Q: What does DFT (r2SCAN) give for Ba13Ta16O48 (P-6m2)?
A: The energy of formation is -3.08 eV per atom.

Q: What does DFT-PBEsol give for Ag4Cd2Al3 (R3m)?
A: The energy of formation is -0.07 eV per atom.

Task: estimate the DFT (r2SCAN) result for Li2CrThN4 (I-42m) (no spin).
Answer: energy of formation -1.02 eV per atom

Q: What does r²SCAN+rVV10 give for ordered In0.6Ga0.4As (R3m)?
A: The energy of formation is -0.36 eV per atom.

Q: What does DFT (r2SCAN) give for MgFeAl2Cr2O8 (Imm2)?
A: The energy of formation is -2.69 eV per atom.

Task: estimate the DFT (r2SCAN) result for MnFe4Si3 (Amm2).
Answer: energy of formation -0.27 eV per atom

Task: estimate the DFT (r2SCAN) result for NaIr2Si2 (P4/mbm).
Answer: energy of formation -0.52 eV per atom

Task: estimate the r²SCAN+rVV10 result for Tl2WO6 (P2/c).
Answer: energy of formation -1.49 eV per atom

Task: estimate the DFT (r2SCAN) result for V4C3 (Cmmm).
Answer: energy of formation -0.58 eV per atom

Task: estimate the DFT (r2SCAN) result for LaGa5Sn (P4/nmm).
Answer: energy of formation -0.36 eV per atom

Task: estimate the DFT (r2SCAN) result for Ag24In7Si (Pm-3m).
Answer: energy of formation 0.00 eV per atom

Task: estimate the DFT (r2SCAN) result for LaY2B6 (R-3m).
Answer: energy of formation -0.46 eV per atom